r2SCAN meta-GGA gives IrCs₂F₆ (P3̄m1) a largest spin magnetic moment in an atom-centered sphere of 0.52 μB.
r2SCAN+rVV10 gives ThMnBa₂Se₅ (Cmc2₁) a largest spin magnetic moment in an atom-centered sphere of 4.17 μB and an energy difference E_non-AM − EAM between the most stable non-altermagnetic and altermagnetic orders of -26 meV per magnetic atom.
r2SCAN+U gives quadruple perovskite Fe₄Cu₃CeO₁₂ (Im3̄) a largest spin magnetic moment in an atom-centered sphere of 3.89 μB.
r2SCAN meta-GGA gives Ti3Rh2Pt (P4/mmm) a largest spin magnetic moment in an atom-centered sphere of 0.53 μB.
r2SCAN meta-GGA predicts that Ti2VGa3 (Immm) has a largest spin magnetic moment in an atom-centered sphere of 0.99 μB.
r2SCAN meta-GGA gives Ga₃CoCa (Pnma) a largest spin magnetic moment in an atom-centered sphere of 0.84 μB.
r2SCAN+rVV10 gives Tl3Mn2PaTe6 (C2/m) a largest spin magnetic moment in an atom-centered sphere of 4.43 μB.
r2SCAN+U predicts that SrLaFeRuO6 (Pc) has a largest spin magnetic moment in an atom-centered sphere of 3.89 μB and an energy difference E_non-AM − EAM between the most stable non-altermagnetic and altermagnetic orders of -41 meV per magnetic atom.
r2SCAN meta-GGA gives IrMgBaO₆ (P312) a largest spin magnetic moment in an atom-centered sphere of 0.32 μB.
r2SCAN+U gives Sr2CeTi2O7 (I4/mmm) a largest spin magnetic moment in an atom-centered sphere of 1.00 μB.
r2SCAN+U gives CrSrF₅ (P2₁2₁2₁) a largest spin magnetic moment in an atom-centered sphere of 2.37 μB, a mean spin splitting ⟨ΔEs⟩ of the filled bands (topmost 1 eV) of 0.000 eV, a mean spin splitting ⟨ΔEs⟩ of the empty bands (lowest 1 eV) of 0.00 eV and an energy difference E_non-AM − EAM between the most stable non-altermagnetic and altermagnetic orders of 0.1 meV per magnetic atom.
r2SCAN+U gives FeNb2O6 (Pbcn) a largest spin magnetic moment in an atom-centered sphere of 3.48 μB, a mean spin splitting ⟨ΔEs⟩ of the filled bands (topmost 1 eV) of 0.000 eV, a mean spin splitting ⟨ΔEs⟩ of the empty bands (lowest 1 eV) of 0.010 eV and an energy difference E_non-AM − EAM between the most stable non-altermagnetic and altermagnetic orders of 0.1 meV per magnetic atom. Experimentally, FeNb2O6 (Pbcn) has an ordered moment of 3.87 μB (for Fe, 4.2 K).